DFT results

formula, case, method, remark, result
pristine Pt(111), "O atom (bonded to 3 Pt of the surface) of reacted O3 (split into O2 (on Pt) and O (on Pt)), adsorbate coverage of 0.94 per nm²", PBEsol ΔSCF on r2SCAN+rVV10 geometries, not checked against measurements; other products may be lower, "O 1s XPS BE shift (ref. O bonded to O in O₃ gas, adsorbate-free surface WF added) -5.68 eV"
HfO₂/SiO₂ gate stack on Si₀.₇₅Ge₀.₂₅(001) biaxially strained to Si, "O atom (bonded to 1 Si at 1.62 Å and 1 Sb at 2.02 Å with an angle of 151°; bonded to the added Sb; at the Si0.75Ge0.25/SiO2 interface at the channel's upper face) at a Si dangling bond (backed by one Ge, one O and one Si) with Sb in place of the Si (charge 0; 0.3 Å into the Si0.75Ge0.25 from the Si0.75Ge0.25/SiO2 interface at the channel's upper face) in a stack", PBEsol ΔSCF on HSE06 geometries, atoms' shifts narrowly missed their lab check; one small model of the interface; the alloy is an ordered stand-in, "ΔBE of O 1s (reference: mean line inside the a-SiO₂ on top of the channel, defect absent) -1.87 eV; initial-state effect on the O 1s core-level shift relative to the mean O 1s line of pristine amorphous SiO₂ on the channel's upper face -0.40 eV; final-state part of the O 1s CLS referenced to the defect-free amorphous SiO₂ mean line on the channel's upper face -1.47 eV"